DFT results

TaAgTlKSe$_{4}$ in I222 was studied in r2SCAN, where its mean clamped-ion dielectric constant equals 6.492 and its orientationally averaged refractive index in the long-wavelength limit equals 2.548.
La2Ag3NiAl2 in P3m1 was studied in PET-OMat-S (machine-learned potential), where its cell volume per atom equals 22 Å³ per atom.